DFT results

With transition-state theory on optB88-vdW//r2SCAN+rVV10, we obtain for the reaction CH3S* + H2O → MeSH + OH* at a full inhibitor layer of methanethiol (bound by MeSH → CH3S* + ½ H2; 8.1 per nm²) on bare W(110) (1.48 nm² cell, gas at 10 Pa) (remark: r2SCAN+rVV10 missed its lab check on layers' densities and losses; a higher saddle may lie on the way; other bonds change too; the loss may only thin the layer) a log10 of the net rate per site in s⁻¹, ignoring competing reactions (150 °C) of -14.1, a log10 of the net rate per site in s⁻¹, ignoring competing reactions (250 °C) of -11.3, a log10 of the net rate per site in s⁻¹, ignoring competing reactions (350 °C) of -9.4 and a log10 of the net rate per site in s⁻¹, ignoring competing reactions (450 °C) of -8.0. With transition-state theory on optB88-vdW//r2SCAN+rVV10, we obtain for the reaction Ru(chd)(CO)3 → C9H7O3Ru* + H* (by C-H scission, on the surface's metal atoms; Ru(chd)(CO)3 = tricarbonyl(1,3-cyclohexadiene)ruthenium) at a full inhibitor layer of aniline (bound by aniline → C6H6N* + ½ H2; 4.5 per nm²), less one molecule per cell, on bare TiN(100) (1.78 nm² cell, gas at 10 Pa) (remark: not checked against measurements; assumes that the H is carried off; from a constrained structure, not a true saddle; other bonds change too; with estimated vibrations) a log10 of the net rate per site in s⁻¹, ignoring competing reactions (150 °C) of -19.7, a log10 of the net rate per site in s⁻¹, ignoring competing reactions (250 °C) of -16.3 and a log10 of the net rate per site in s⁻¹, ignoring competing reactions (350 °C) of -14.0. Calculations on the reaction C6H15Si* + H2O → C6H16OSi + H* at a full inhibitor layer of butyl(dimethylamino)dimethylsilane (bound by SiMe2(nBu)(NMe2) + H* → SiC6H15* + C2H7N; 2.5 per nm²) on amorphous HfO2 surface with an OH density of 6.7 nm⁻² (1.19 nm² cell, gas at 10 Pa) with transition-state theory on r2SCAN+rVV10 (remark: this method missed its lab check on layers' densities and losses; one patch of a glass that a learned potential made; other bonds change too; the loss may only thin the layer; the saddle may be that of another motion; with estimated vibrations) yield a log10 of the net rate per site in s⁻¹, ignoring competing reactions (150 °C) of -4.7, a log10 of the net rate per site in s⁻¹, ignoring competing reactions (250 °C) of -2.0, a log10 of the net rate per site in s⁻¹, ignoring competing reactions (350 °C) of -0.9 and a log10 of the net rate per site in s⁻¹, ignoring competing reactions (450 °C) of -0.5. Calculations on the reaction Mo(NtBu)2(NMe2)* + H2 → MoH(NtBu)2* + HNMe2 on β-Si3N4(0001) with 6.0 OH and 6.0 NH per nm², carrying the product of O-H* + Mo(NtBu)2(NMe2)2 → O-Mo(NtBu)2(NMe2)* + HNMe2 (1.50 nm² cell, gas at 10 Pa) with transition-state theory on rev-vdW-DF2//r2SCAN+rVV10 (remark: not checked against measurements; the adsorbed and transition states count from slightly different forms of the surface; the precursor's own reaction is doubtful; the reference surface relaxed to a lower form; the slab has a lower form) yield a log10 of the net rate per site in s⁻¹, ignoring competing reactions (150 °C) of -14.7, a log10 of the net rate per site in s⁻¹, ignoring competing reactions (250 °C) of -11.4, a log10 of the net rate per site in s⁻¹, ignoring competing reactions (350 °C) of -9.1 and a log10 of the net rate per site in s⁻¹, ignoring competing reactions (450 °C) of -7.5. With transition-state theory on HSE06-D3(BJ)//r2SCAN+rVV10, we obtain for the reaction Ru(tmm)(CO)3 → Ru(tmm)(CO)2* + CO (Ru(tmm)(CO)3 = tricarbonyl(trimethylenemethane)ruthenium) on bare amorphous Al2O3 substrate (1.11 nm² cell, gas at 10 Pa) (remark: r2SCAN+rVV10 missed its lab check on sticking probabilities; one patch of a glass that a learned potential made; the adsorbed molecule has a nearly broken bond) a log10 of the net rate per site in s⁻¹, ignoring competing reactions (150 °C) of -0.9, a log10 of the net rate per site in s⁻¹, ignoring competing reactions (250 °C) of 1.0, a log10 of the net rate per site in s⁻¹, ignoring competing reactions (350 °C) of 1.0 and a log10 of the net rate per site in s⁻¹, ignoring competing reactions (450 °C) of 1.0. With transition-state theory on rev-vdW-DF2//r2SCAN+rVV10, we obtain for the reaction Ir(MeCp)(chd) → C12H14Ir* + H* (by C-H scission; Ir(MeCp)(chd) = (1,3-cyclohexadiene)(methylcyclopentadienyl)iridium) on clean copper (111) surface (0.88 nm² cell, gas at 10 Pa) (remark: this method missed its lab check on sticking probabilities; assumes that the H is carried off; with estimated vibrations) a log10 of the net rate per site in s⁻¹, ignoring competing reactions (150 °C) of -4.9, a log10 of the net rate per site in s⁻¹, ignoring competing reactions (250 °C) of -4.2, a log10 of the net rate per site in s⁻¹, ignoring competing reactions (350 °C) of -3.6 and a log10 of the net rate per site in s⁻¹, ignoring competing reactions (450 °C) of -3.2. Calculations on the reaction O-[C3H9Si]* + Ru(EtCp)2 → O-Ru(EtCp)* + [C3H9Si]EtCp (Ru(EtCp)2 = bis(ethylcyclopentadienyl)ruthenium) at a full inhibitor layer of (dimethylamino)trimethylsilane (bound by SiMe3(NMe2) + H* → SiC3H9* + C2H7N; 2.3 per nm²) on hydroxylated rutile SnO2(110) (4.7 terminal and 4.7 bridging OH per nm²) (1.29 nm² cell, gas at 10 Pa) with transition-state theory on optB88-vdW//r2SCAN+rVV10 (remark: not checked against measurements; from a constrained structure, not a true saddle; sensitive to the slab's thickness; the final products' energy is unknown; with estimated vibrations) yield a log10 of the net rate per site in s⁻¹, ignoring competing reactions (150 °C) of -58.6, a log10 of the net rate per site in s⁻¹, ignoring competing reactions (250 °C) of -47.4 and a log10 of the net rate per site in s⁻¹, ignoring competing reactions (350 °C) of -39.8. With transition-state theory on HSE06-D3(BJ)//r2SCAN+rVV10, we obtain for the reaction Ru(EtCp)2 → RuC14H17* + H* (Ru(EtCp)2 = bis(ethylcyclopentadienyl)ruthenium) at a full inhibitor layer of aniline (bound by aniline → C6H6N* + H*; 1.4 per nm²) on dehydrated amorphous SiO2 with 1.4 free OH groups per nm² and strained, exposed Si atoms (1.45 nm² cell, gas at 10 Pa) (remark: not checked against measurements; one patch of a glass that a learned potential made; the product can fall back, so it assumes a further step that takes 1 s; the slab has a lower form; with estimated vibrations) a log10 of the net rate per site in s⁻¹, ignoring competing reactions (150 °C) of -21.7, a log10 of the net rate per site in s⁻¹, ignoring competing reactions (250 °C) of -20.2 and a log10 of the net rate per site in s⁻¹, ignoring competing reactions (350 °C) of -19.5. Calculations on the reaction [C4H9S]* + Hf(MeCp)2Me2 → Me* + [C4H9S]Hf(MeCp)2Me (Hf(MeCp)2Me2 = dimethylbis(methylcyclopentadienyl)hafnium) at a full inhibitor layer of butanethiol (bound by BuSH → C4H9S* + ½ H2; 5.7 per nm²), less one molecule per cell, on clean ruthenium (0001) surface (1.57 nm² cell, gas at 10 Pa) with transition-state theory on r2SCAN+rVV10 (remark: not checked against measurements; from a constrained structure, not a true saddle; the final products' energy is unknown; with estimated vibrations) yield a log10 of the net rate per site in s⁻¹, ignoring competing reactions (150 °C) of -45.9, a log10 of the net rate per site in s⁻¹, ignoring competing reactions (250 °C) of -37.6 and a log10 of the net rate per site in s⁻¹, ignoring competing reactions (350 °C) of -32.0. With transition-state theory on optB88-vdW//r2SCAN+rVV10, we obtain for the reaction O-H* + Ru(tmm)(CO)3 → O-Ru(CO)3(tmm·H)* (Ru(tmm)(CO)3 = tricarbonyl(trimethylenemethane)ruthenium) at a full inhibitor layer of 3-hexyne (bound by hexyne + H* → C6H11*; 2.8 per nm²) on model of the native oxide film on cobalt, wurtzite CoO(0001) with bridging OH at a surface density of 5.7 nm⁻² (1.40 nm² cell, gas at 10 Pa) (remark: not checked against measurements; from a constrained structure, not a true saddle; the final products' energy is unknown; this method nearly closes the oxide's gap; with estimated vibrations) a log10 of the net rate per site in s⁻¹, ignoring competing reactions (150 °C) of -38.2, a log10 of the net rate per site in s⁻¹, ignoring competing reactions (250 °C) of -31.0 and a log10 of the net rate per site in s⁻¹, ignoring competing reactions (350 °C) of -26.1. Calculations on the reaction Ta(NMe2)5 → Ta(NMe2)4* + NMe2* (Ta(NMe2)5 = pentakis(dimethylamido)tantalum) at a full inhibitor layer of bis(dimethylamino)dimethylsilane (bound by SiMe2(NMe2)2 → SiC4H12N* + C2H6N*; 1.3 per nm²), less one molecule per cell, on uncovered cubic TaN(100) in a distorted form (1.54 nm² cell, gas at 10 Pa) with transition-state theory on r2SCAN+rVV10 (remark: not checked against measurements; from a constrained structure, not a true saddle; its electronic state is in doubt; the ideal slab's distortion is peculiar to this cell; the product can fall back, so it assumes a further step that takes 1 s; with estimated vibrations) yield a log10 of the net rate per site in s⁻¹, ignoring competing reactions (150 °C) of 1.6, a log10 of the net rate per site in s⁻¹, ignoring competing reactions (250 °C) of 1.5 and a log10 of the net rate per site in s⁻¹, ignoring competing reactions (350 °C) of 0.4. Calculations on the reaction [C6H17N2Si]* + Ru(tmm)(CO)3 → [C6H17N2Si]Ru(tmm)(CO)2* + CO (Ru(tmm)(CO)3 = tricarbonyl(trimethylenemethane)ruthenium) at a full inhibitor layer of bis(dimethylamino)dimethylsilane (bound by SiMe2(NMe2)2 → SiC6H17N2* + ½ H2; 2.0 per nm²) on clean molybdenum (110) surface (1.54 nm² cell, gas at 10 Pa) with transition-state theory on rev-vdW-DF2//r2SCAN+rVV10 (remark: not checked against measurements; an upper limit; from a constrained structure, not a true saddle; the final products' energy is unknown; the true top may be higher; with estimated vibrations) yield a log10 of the net rate per site in s⁻¹, ignoring competing reactions (150 °C) of -20.4 and a log10 of the net rate per site in s⁻¹, ignoring competing reactions (250 °C) of -17.1.